NH-bridged silicon dimer terminated by H2N (left) and OCH3 (right) at a strain of +1.5%
functional: DFT-PBE
destabilization energy from strain and crowding: -0.03 eV per dimer
electron removal energy: 3.50 eV

H2N–Si–Si–F dimer under +1.5% strain
functional: DFT-PBE
destabilization energy from strain and crowding: 0.14 eV per dimer

H2N–Si–CH2–Si–CH3 surface dimer
functional: DFT-PBE
destabilization energy from strain and crowding: 0.93 eV per dimer

surface of H3CO–Si–NH–Si–H dimers at an applied strain of +2%
functional: DFT-PBE
destabilization energy from strain and crowding: 0.02 eV per dimer
electron removal energy: 3.52 eV

H–Si–Si(O)–NH2 dimers at −0.5% strain
functional: DFT-PBE
destabilization energy from strain and crowding: 0.83 eV per dimer
electron removal energy: 4.01 eV

H–Si(O)–Si–F dimer
functional: DFT-PBE
destabilization energy from strain and crowding: 1.23 eV per dimer
electron removal energy: 5.65 eV

HO–Si–O–Si–CN dimers at +1% strain
functional: DFT-PBE
destabilization energy from strain and crowding: 0.01 eV per dimer
electron removal energy: 6.51 eV

H2N–Si–O–Si(NH)–F dimers at +2% strain
functional: DFT-PBE
destabilization energy from strain and crowding: 0.42 eV per dimer
electron removal energy: 4.69 eV

Br–Si–NH–Si–CN surface dimer under +0.5% strain
functional: DFT-PBE
destabilization energy from strain and crowding: 0.70 eV per dimer
electron removal energy: 6.51 eV

H2N–Si–Si–CH3 surface dimer under +0.5% strain
functional: DFT-PBE
destabilization energy from strain and crowding: 0.19 eV per dimer
electron removal energy: 3.71 eV

Si–Si dimer with NC on the left atom and F on the right
functional: DFT-PBE
destabilization energy from strain and crowding: 0.36 eV per dimer

Si(O)(O)–O–Si(O)(O) dimer capped with H3C (left) and OH (right) under +0.5% strain
functional: DFT-PBE
destabilization energy from strain and crowding: 0.63 eV per dimer
electron removal energy: 4.20 eV

H3C–Si–Si(O)–Cl dimers at −1% strain
functional: DFT-PBE
destabilization energy from strain and crowding: 1.06 eV per dimer
electron removal energy: 4.87 eV

NC–Si–NH–Si–PH2 dimers at −1% strain
functional: DFT-PBE
destabilization energy from strain and crowding: 0.84 eV per dimer
electron removal energy: 5.87 eV

oxygen-bridged dimer H3CO–Si(O)(O)–O–Si–F
functional: DFT-PBE
destabilization energy from strain and crowding: 0.21 eV per dimer
electron removal energy: 4.72 eV

H2N–Si(CH2)–O–Si–F dimers at +0.5% strain
functional: DFT-PBE
destabilization energy from strain and crowding: 0.89 eV per dimer
electron removal energy: 4.48 eV